Computed values

We ran HSE06 on the W-Pt-Cu compound WPt6Cu (P4/mmm) and found that its density of states within about 0.4 eV of the Fermi level is 0.442 states/eV per atom. When germanium incorporated on the arsenic sublattice (site 2 of 2) in titanium nickel arsenide (Ti3Ni4As4) (I-42m) (1 in every 12 substituted) is calculated with r2SCAN+rVV10, the computed widest gap near the Fermi level is 0.801 eV and the computed gap between filled and empty levels is 0.000 eV. We ran PET-OMAD-S (machine-learned potential) on Tl2MgSiTe4 (I-42m) and found that its formation energy is -0.36 eV/atom. When Ga2Ag2S3O (C2) is calculated with optPBE-vdW (remark: doubtful: it includes the strain energy of another functional's geometry), the formation energy is -0.75 eV/atom. When silver incorporated on the palladium sublattice in Nb-Mn-Pd compound Nb2Mn3Pd (P63/mmc) (1 in every 6 substituted) is calculated with HSE06 (remark: doubtful: the average over energy may be far from the value at the Fermi level itself, and can even change the other way), the density of states within about 0.4 eV of the Fermi level is 0.645 states/eV per atom. We ran HSE06 on the ordered CaCuAs0.5Sb0.5(11-20) surface (P-6m2) (slab thickness = 6.4 Å) and found that its electron affinity is 3.53 eV. When the Ba-Ag compound Ba2Ag (I4/mmm) is calculated with PBEsol+D3(BJ) (remark: doubtful: it includes the strain energy of another functional's geometry), the formation energy is -0.07 eV/atom. When the Pt-Pd-Zn compound PtPd9Zn2 (P4/mmm) is calculated with r2SCAN, the lattice constant a is 3.879 Å and the lattice constant c is 11.69 Å. We ran r2SCAN on a neutral tellurium antisite on the palladium site (6-fold site) in Pd7MgAs2Te2 (I4/mmm) (calculated in a cell of 24 atoms) and found that its density of states within about 0.4 eV of the Fermi level is 0.381 states/eV per atom. We ran rev-vdW-DF2 on a neutral tungsten vacancy defect in niobium tungsten sulfide (NbWS4) (P1) (36-atom supercell, elemental reference states) (remark: doubtful: it includes the strain energy of another functional's geometry) and found that its formation energy is 5.79 eV. We ran HISS on the (110) surface of NbPt2 (I4/mmm) (7.2 Å film) and found that its density of states within about 0.2 eV of the Fermi level is 0.456 states/eV per atom. When a (100)-oriented surface of Fe-Rh-Cu compound FeRhCu2 (I-4m2) (slab thickness = 7.3 Å) is calculated with r2SCAN, the magnetic moment is 1.02 μB/atom. When bromine incorporated on the oxygen sublattice (site 1 of 6) in Bi2S3O12 (C2/c) (1 in every 24 substituted) is calculated with HSE06, the computed gap between filled and empty levels is 1.985 eV, the net spin moment of the cell is 1 μB and the largest spin moment on one atom is 0.330 μB. We ran TM on the Sr-Ca-Pd-Ga compound SrCaPdGa (Amm2) and found that its computed band gap is 0.00 eV. We ran r2SCAN on lead incorporated on the silicon sublattice in K2NiF4-type Ca2SiO4 (I4/mmm) (1 in every 5 substituted) and found that its substitution energy is 8.49 eV. We ran HSE12s on a thin (010)-oriented layer of beryllium zinc selenide (BeZnSe2) (~8 Å slab cut parallel to the {110} planes of the cubic parent structure) and found that its electron affinity is 2.78 eV. When the Zn-Al-Ga compound Zn3AlGa4 (R-3m) is calculated with HSE06, the formation energy is 0.07 eV/atom. When arsenic incorporated on the phosphorus sublattice in yttrium palladium phosphide (Y2Pd6P3) (P31m) (1 in every 9 substituted) is calculated with r2SCAN+D3(BJ)-ATM, the density of states within about 0.4 eV of the Fermi level is 0.407 states/eV per atom. We ran r2SCAN on the Al2GaCuIr2Ti3(010) surface (Amm2) (slab thickness = 6.2 Å) and found that its computed band gap is 0.00 eV. When cadmium tin oxide (CdSnO3) (R3c) is calculated with r2SCAN, the formation energy is -1.63 eV/atom. We ran PBEsol on sulfur incorporated on the oxygen sublattice in Al2MgO4 spinel (1 in every 32 substituted) and found that its computed widest gap near the Fermi level is 4.222 eV and its computed gap between filled and empty levels is 4.222 eV. When S substituting for B in YRh3B2 (P6/mmm) (1 in 12) is calculated with r2SCAN+SOC, the substitution energy is 0.01 eV. We ran optPBE-vdW on the (0001) surface of CmCl3 (P63/m) (6.2 Å film) and found that its magnetic moment is 1.75 μB/atom. When yttrium iridium silicide (Y2IrSi) (Amm2) is calculated with r2SCAN, the density of states within about 0.2 eV of the Fermi level is 0.629 states/eV per atom and the mean Fermi velocity is 3.339 10⁵ m/s.